Q: What does r²SCAN give for Mg3NiPd2In3 in P-62m?
A: The Bader volume averaged over Mg sites is 6.2 Å3, the Bader volume averaged over Ni sites is 17.9 Å3, the Bader volume averaged over Pd sites is 27.8 Å3 and the Bader volume averaged over In sites is 23.3 Å3.

Q: What does r²SCAN+rVV10 give for C4H10N12O2 in No. 9?
A: The Bader volume averaged over C sites is 6.4 Å3, the Bader volume averaged over H sites is 3.0 Å3, the Bader volume averaged over O sites is 13.6 Å3 and the Bader volume averaged over N sites is 13.8 Å3.

Task: estimate the r²SCAN result for Zr2TiNi3PdAs4 in Pm.
Answer: Bader volume averaged over Zr sites 13.6 Å3, Bader volume averaged over Ti sites 10.8 Å3, Bader volume averaged over Ni sites 13.2 Å3, Bader volume averaged over Pd sites 17.2 Å3 and Bader volume averaged over As sites 20.7 Å3

Task: estimate the r²SCAN result for AmIrIn in No. 189.
Answer: Bader volume averaged over Am sites 20.9 Å3, Bader volume averaged over Ir sites 25.6 Å3 and Bader volume averaged over In sites 19.3 Å3

Task: estimate the r²SCAN result for TaNi4Pt in No. 216.
Answer: Bader volume averaged over Ta sites 12.6 Å3, Bader volume averaged over Ni sites 10.5 Å3 and Bader volume averaged over Pt sites 17.8 Å3

Task: estimate the r²SCAN result for FeRh6Ga5 in No. 65.
Answer: Bader volume averaged over Fe sites 10.1 Å3, Bader volume averaged over Rh sites 16.3 Å3 and Bader volume averaged over Ga sites 10.8 Å3

Task: estimate the r²SCAN result for La2NiRh3Sn4 in No. 115.
Answer: Bader volume averaged over La sites 22.7 Å3, Bader volume averaged over Ni sites 16.8 Å3, Bader volume averaged over Rh sites 22.7 Å3 and Bader volume averaged over Sn sites 21.5 Å3

Q: What does r²SCAN+U give for BaCoSiO4 in P63?
A: The Bader volume averaged over Ba sites is 24.9 Å3, the Bader volume averaged over Co sites is 11.6 Å3, the Bader volume averaged over Si sites is 2.8 Å3 and the Bader volume averaged over O sites is 16.3 Å3.

Task: estimate the r²SCAN+U result for KCu(CO3)F in Pmc21.
Answer: Bader volume averaged over K sites 18.0 Å3, Bader volume averaged over Cu sites 10.2 Å3, Bader volume averaged over C sites 3.6 Å3, Bader volume averaged over O sites 14.4 Å3 and Bader volume averaged over F sites 14.5 Å3

Q: What does r²SCAN give for silver chromium disulfide (AgCrS2) in No. 194?
A: The Bader volume averaged over Ag sites is 24.4 Å3, the Bader volume averaged over Cr sites is 9.5 Å3 and the Bader volume averaged over S sites is 22.2 Å3.

Q: What does r²SCAN+U give for potassium manganese phosphate (KMnPO4) in No. 2?
A: The Bader volume averaged over K sites is 20.5 Å3, the Bader volume averaged over Mn sites is 12.4 Å3, the Bader volume averaged over P sites is 2.8 Å3 and the Bader volume averaged over O sites is 17.3 Å3.

Task: estimate the r²SCAN result for CuFe3Cr8S16 in No. 160.
Answer: Bader volume averaged over Cu sites 13.9 Å3, Bader volume averaged over Fe sites 12.8 Å3, Bader volume averaged over Cr sites 9.6 Å3 and Bader volume averaged over S sites 22.6 Å3

Q: What does r²SCAN+rVV10 give for BaAg2BiS4 in No. 121?
A: The Bader volume averaged over Ag sites is 21.9 Å3, the Bader volume averaged over Ba sites is 25.4 Å3, the Bader volume averaged over Bi sites is 24.2 Å3 and the Bader volume averaged over S sites is 26.3 Å3.

Q: What does r²SCAN+rVV10 give for barium titanium selenide (BaTiSe3) in No. 36?
A: The Bader volume averaged over Ba sites is 27.4 Å3, the Bader volume averaged over Ti sites is 9.5 Å3 and the Bader volume averaged over Se sites is 30.7 Å3.

Task: estimate the r²SCAN result for TbAlTeO6 in No. 149.
Answer: Bader volume averaged over Tb sites 14.3 Å3, Bader volume averaged over Al sites 3.2 Å3, Bader volume averaged over Te sites 8.3 Å3 and Bader volume averaged over O sites 13.6 Å3

Q: What does r²SCAN give for La4Ni2N in No. 12?
A: The Bader volume averaged over La sites is 25.2 Å3, the Bader volume averaged over Ni sites is 24.0 Å3 and the Bader volume averaged over N sites is 15.7 Å3.